DFT results

With GGA-PBEsol, we obtain for the La_Ce defect in CeMnNi4 (space group F-43m) (1 in 4) a density of states within about 0.4 eV of the Fermi level of 0.964 states/eV per atom, a spin polarisation near the Fermi level of -34.33 %, a net spin moment of the cell of 20.21 μB and a largest spin moment on one atom of 3.821 μB.